First-principles data

When the (001) surface of Ti2NbBi (P4/mmm) is calculated with DFT-r2SCAN, the surface energy γ is 1.01 J m⁻². When La5N4Cl(2 0 1) surface (#12) is calculated with r2SCAN+rVV10, the surface energy γ is 0.88 J m⁻². We ran DFT-r2SCAN on the (110) surface of ZrTi3Ge2 (I4mm) and found that its surface energy γ is 1.80 J m⁻². When the (110) surface of WOI2Br (P42/mnm) is calculated with DFT-r2SCAN, the surface energy γ is 0.04 J m⁻².